Within r²SCAN + T-matrix and Boltzmann transport, La on C's site in 4H-SiC (P63mc) (4H polytype, hexagonal (h) C site, charge -1, La relaxed off the site, no free-carrier scattering, 1e20 defects/cm³) (remark: this method missed its lab check on dopants that give free carriers; the defect's scattering is probably a little low) is found to have a mean defect-induced phonon scattering rate at 2 THz of 3.6 ns⁻¹, a mean defect-induced phonon scattering rate at 3 THz of 120 ns⁻¹, a mean defect-induced phonon scattering rate at 4 THz of 510 ns⁻¹, a mean defect-induced phonon scattering rate at 6 THz of 88 ns⁻¹, a mean defect-induced phonon scattering rate at 8 THz of 190 ns⁻¹ and a mean defect-induced phonon scattering rate at 12 THz of 200 ns⁻¹.